Computed values

InGa$_3$Al$_4$N$_8$ (P1, no. 1), neutral Al-on-Ga antisite defect ($\mathrm{Al_{Ga}}$) (site 2 of 3), 32-atom supercell | DFT-r2SCAN | mean radial displacement of the defect's first coordination shell (positive outward): -0.050 angstrom | greatest distance moved by any host atom: 0.054 angstrom
TaSe2H (R3m), neutral H vacancy, 28-atom cell | r²SCAN+D3(BJ) | mean radial displacement of the defect's first coordination shell (positive outward): 0.053 angstrom | greatest distance moved by any host atom: 0.053 angstrom